With r2SCAN+rVV10, we obtain for interstitial O at the coincidence interface of B20 CoSi(001) with two sheets of graphene (one solute atom per 0.77 nm², matched at 4:15 surface cells, rotated by 15°, graphene strained by 0.8% and -3%) (remark: not checked against measurements; an idealized interface, with no sites tried inside the graphene; may not be fully relaxed; the host has moments that may be an artifact; the interface was relaxed in a higher electronic state) a free-surface segregation energy from an interstitial site in bulk CoSi (negative if bound) (solute on the graphene fracture surface) of 0.06 eV.

Calculations on interstitial N at the coincidence interface of B20 CoSi(001) with N-terminated TiN(111) (one solute atom per 1.15 nm², matched at 6:15 surface cells, rotated by 0°, TiN strained by 1.5% and -2.4%) with DFT (r2SCAN) (remark: not checked against measurements; an idealized interface, with no sites tried inside the TiN; may not be fully relaxed; the host has moments that may be an artifact; the interface was relaxed in a higher electronic state) yield a free-surface segregation energy (interstitial, bulk CoSi reference, solute on the CoSi fracture face, negative = binding) of -3.16 eV.

Calculations on interstitial F at the coincidence interface of B20 CoSi(001) with O-terminated α-quartz SiO2(0001) (one solute atom per 1.54 nm², matched at 8:7 surface cells, rotated by 0°, SiO2 strained by 2.9% and 1.8%) with DFT (r2SCAN) (remark: not checked against measurements; an idealized interface, with no sites tried inside the SiO2; the partner has distorted; may not be fully relaxed; the host has moments that may be an artifact; the interface was relaxed in a higher electronic state; the conductor would break within itself first; the fracture surfaces are metastable; the bare oxygen-rich face may have a lower form) yield a free-surface segregation energy (interstitial, bulk CoSi reference, solute on the CoSi fracture face, negative = binding) of -7.18 eV.